Calculated properties

| formula | case | theory | remark | site-projected s spin magnetisation (PAW sphere) [electrons] | atomic p spin population (PAW sphere) [electrons] | d component of the site-projected spin magnetisation (PAW sphere) [electrons] |
|---|---|---|---|---|---|---|
| amorphous form of InGaZnO<sub>4</sub> | In atom (neighbours O at 2.05, 2.11, 2.11, 2.21 and 2.38 Å; nearest metal Ga at 3.02 Å; 2.8 Å from the defect) at an O vacancy holding one H (charge 0; as H on metal; the missing O was bonded to 3 In and 1 Zn; nearest metals In at 2.1 Å, Zn at 2.3 Å, In at 2.5 Å, In at 2.8 Å and Ga at 3.0 Å) | r2SCAN | a learned potential made the glass; this form is never the stable one in HSE06 | 0.005 | 0.003 | 0.000 |